- wurtzite AlN [P63mc], B on Al's site next to Ge on Al's site, charge 0, spin 1/2, about C1 symmetry, nucleus: Al with 4 N at 1.85 to 1.90 Å, 3.24 Å from the atom with the most spin: r2SCAN on HSE06 geometries (remark: this charge is never the stable one; the isotropic part lacks core polarization) isotropic ²⁷Al HFCC 38.7 MHz, ²⁷Al anisotropic hyperfine constant b (A∥ = a + 2b) 2.79 MHz